Calculated properties

When the reaction O-H* + Si(OMe)4 + MeNH2 → O-Si(OMe)3* + MeOH + MeNH2 (first ligand exchange) on (101) surface of α-cristobalite SiO2 with 4.9 Q³ silanols per nm² (1.63 nm² surface cell) is calculated with r2SCAN+rVV10, the slab HOMO energy vs. vacuum before reaction is -8.31 eV, the lowest unoccupied orbital energy of the unreacted slab on the vacuum scale is -1.60 eV, the slab HOMO energy vs. vacuum after reaction (any gas-phase product removed) is -7.27 eV and the energy of the slab's lowest unoccupied state relative to the vacuum level after reaction and removal of any gas-phase product is -0.93 eV.

We ran r2SCAN+rVV10 on the etch step SF6(g) → 3 F (each on 1 Al) + SF3 (on 1 N) (SF6 breaking its S-F bond) on bare AlN(10-10) (0.93 nm² cell) and found that its slab HOMO energy vs. vacuum before the reaction step is -5.84 eV, its slab conduction band minimum (CBM) including surface states, relative to vacuum, before reaction is -2.73 eV and its Δμz per cell (TS − initial surface, z pointing out of the surface) is 0.39 e Å.

We ran r2SCAN+rVV10 on the etch step (*Ge)(*Si)GeF2 + H(g) → (*Si)GeHF2 + *Ge• (H• breaking the Ge-Ge back bond; once the site has reacted with 1 F2) on F-terminated Si0.5Ge0.5(100)-(2×1) with one F per dimer atom (at a site with one Ge that starts bonded to F at 1.72, F at 1.78, Si at 2.40 and Ge at 2.43 Å, whose 2.43 Å bond breaks, 1.22 nm² cell) (remark: its k-points omit Γ, so the gap may be too wide; one random arrangement of the alloy) and found that its slab HOMO energy vs. vacuum before the reaction step is -7.05 eV and its slab conduction band minimum (CBM) including surface states, relative to vacuum, before reaction is -5.56 eV.

When the etch step (*N)3SiF + H(g) → (*N)2SiHF + *N• (H• breaking the Si-N back bond, from the Si side) on amorphous Si3N4 surface bearing 4.3 fluorine atoms and 4.3 NH groups per square nanometer (r(Si–F) 1.58 Å, r(Si–N) 1.73, 1.77 and 1.80 Å in the initial state, scission of the 1.80 Å bond, 1.16 nm² cell) is calculated with r2SCAN+rVV10 (remark: one patch of a glass that a learned potential made; one site of one small amorphous model; the surface is metastable, as it has a lower form), the slab HOMO energy vs. vacuum before the reaction step is -6.24 eV, the slab conduction band minimum (CBM) including surface states, relative to vacuum, before reaction is -2.20 eV, the Δμz per cell (TS − initial surface, z pointing out of the surface) is -0.03 e Å and the Hirshfeld partial charge on the reacting nitrogen in the transition state is -0.28 e.

We ran r2SCAN+rVV10 on the reaction O-H* + In(acac)3 → O-In(acac)2* + Hacac (first ligand exchange) on hydroxylated α-Al2O3(0001) with 15.3 bridging OH per nm² (1.37 nm² surface cell) and found that its slab HOMO energy vs. vacuum before reaction is -5.57 eV, its lowest unoccupied orbital energy of the unreacted slab on the vacuum scale is -0.60 eV, its slab HOMO energy vs. vacuum after reaction (any gas-phase product removed) is -5.33 eV and its energy of the slab's lowest unoccupied state relative to the vacuum level after reaction and removal of any gas-phase product is -2.06 eV.

When the reaction PCl3(g) → PCl2* + Cl* (dissociative adsorption) at the two atoms of one dimer (bare Si and bare Si) on otherwise hydrogen-covered, 2×1-reconstructed (001) surface of silicon (2.36 nm² surface cell) is calculated with r2SCAN+rVV10 (remark: its k-points omit Γ, so the gap may be too wide), the slab HOMO energy vs. vacuum before reaction is -5.15 eV and the lowest unoccupied orbital energy of the unreacted slab on the vacuum scale is -3.98 eV.

When the etch step (*Ge)2(*GeH)Ge(SH) + HF(g) → (*Ge)2(*GeH)GeF + H2S(g) (HF replacing SH) on (100) face of germanium in the 2×1 reconstruction, with each dimer passivated by one SH and one H and SH confined to one side of the row (at the Ge whose 2.27 Å bond ruptures, initially bound to S at 2.27 Å and to Ge at 2.45, 2.46 and 2.51 Å, lateral cell area 1.28 nm²) is calculated with r2SCAN+rVV10 (remark: its k-points omit Γ, so the gap may be too wide), the slab HOMO energy vs. vacuum before the reaction step is -5.39 eV, the slab conduction band minimum (CBM) including surface states, relative to vacuum, before reaction is -4.02 eV and the slab HOMO energy vs. vacuum after reaction, with any gas-phase product removed is -5.46 eV.

We ran r2SCAN+rVV10 on the reaction O-H* + SiH2Cl2 → O-SiH2Cl* + HCl (first ligand exchange) on amorphous InGaZnO4 with 6.9 OH per nm² (1.16 nm² cell) (remark: one patch of a glass that a learned potential made) and found that its slab HOMO energy vs. vacuum before reaction is -5.86 eV, its lowest unoccupied orbital energy of the unreacted slab on the vacuum scale is -3.99 eV, its slab HOMO energy vs. vacuum after reaction (any gas-phase product removed) is -5.94 eV and its energy of the slab's lowest unoccupied state relative to the vacuum level after reaction and removal of any gas-phase product is -4.12 eV.